Computed values

Crystal; Space group; Case; Functional; Remark; Highest Γ-point phonon frequency [cm^-1]
NiAs-type titanium monosulfide; -; biaxially strained by +2.25% in the (0001) plane, cell otherwise fixed; LDA; without LO-TO splitting; 351
ordered Ga0.5Al0.5Sb; P3m1; -; vdW-DF; without LO-TO splitting; 298